With r2SCAN+U, we obtain for BaCrSbO6 (space group P312) a mean Bader charge (Ba) of 1.72 e, a mean Bader charge (Cr) of 2.20 e, a mean Bader charge (Sb) of 3.03 e and a mean Bader charge (O) of -1.16 e.
With r²SCAN, we obtain for Y3Zr2NbN6 (space group C2/m) a permittivity at 633 nm (ε1) of -7.2 and a permittivity at 633 nm (ε2) of 3.8.
Calculations on RbNaGeO3 (space group Pna21) with HSE yield a theoretical band gap of 5.0 eV.
With r²SCAN, we obtain for PdPt9Sb2 (space group P4/mmm) a nearest neighbours (Pt–Sb) of 2.74 Å, a nearest neighbours (Pt–Pt) of 2.80 Å and a nearest neighbours (Pd–Pt) of 2.81 Å.
Calculations on Y6Zn23C (space group Fm-3m) with r²SCAN yield a states at the Fermi level of 0.34 per eV per atom.
With r2SCAN+U+rVV10, we obtain for NiTa2F12 (space group P-1) a nearest neighbours (Ta–F) of 1.84 Å and a nearest neighbours (Ni–F) of 1.99 Å.
With r²SCAN, we obtain for ScRhAgAu (space group Pmmm) a volume of 17 Å³/atom.
Calculations on Rb2SrAg2H6 (space group R-3m) with HSE yield a theoretical band gap of 2.8 eV.
With r²SCAN, we obtain for Ca3Ga2Si4 (space group C2/m) a reflectance (450 nm) of 44 %, a reflectance (550 nm) of 28 %, a reflectance (633 nm) of 32 % and a reflectance (650 nm) of 34 %.
With r²SCAN, we obtain for SrPd5As2 (space group Immm) an elastic constant (C11) of 141 GPa, an elastic constant (C12) of 77.3 GPa, an elastic constant (C13) of 82.8 GPa, an elastic constant (C22) of 215 GPa, an elastic constant (C23) of 87.3 GPa and an elastic constant (C33) of 156 GPa.
With HSE, we obtain for GdF3 (space group Pnma) a theoretical least direct gap of 9.71 eV. In experiments on GdF3 (Pnma), the band gap is 11.0 eV (film).
With r²SCAN, we obtain for Y4GeAs2S (space group P2/m) a mean Bader basin volume (Y) of 15.7 Å³, a mean Bader basin volume (Ge) of 34.0 Å³, a mean Bader basin volume (As) of 33.3 Å³ and a mean Bader basin volume (S) of 29.5 Å³.
Calculations on KPaVO4 (space group Imma) with r2SCAN+U yield an electron density of states mass of 16 m_e, an effective density of conduction states at 300 K of 1.5e+21 per cm³, a distance to the next conduction band of its spin of 0.09 eV, a hole mass of 32 m_e, a hole density of states mass of 21 m_e and an effective density of valence states at 300 K of 2.3e+21 per cm³.
With r²SCAN, we obtain for C12H14O3 (space group P-1) a r2SCAN gap without the coupling of 3.94 eV.
Calculations on Ba3Ca (space group P2/m) with r²SCAN yield a volume of 59 Å³/atom.
Calculations on La2CdSi2 (space group P4/mbm) with r²SCAN yield a states at the Fermi level of 0.42 per eV per atom.